Sr2RuTaO6 (P4/mmm)
functional: MACE-MPA-0 (machine-learned potential)
frequency of the lowest Γ-point optical mode (negative values denote imaginary frequencies): 65.92 cm-1

orthorhombic ordered Ba₀.₅Sr₀.₅Ga₂ (Pmmm, No. 47)
functional: GGA-PBE
frequency of the lowest Γ-point optical mode (negative values denote imaginary frequencies): 67.77 cm-1

tetragonal WSi2 (I4/mmm), -2.25% biaxial strain in the (100) plane
functional: GGA-PBE
frequency of the lowest Γ-point optical mode (negative values denote imaginary frequencies): 264.6 cm-1

Ruddlesden-Popper Ba₂PbO₄, pressurized to 10 GPa
functional: PET-OMat-S (machine-learned potential)
frequency of the lowest Γ-point optical mode (negative values denote imaginary frequencies): 89.71 cm-1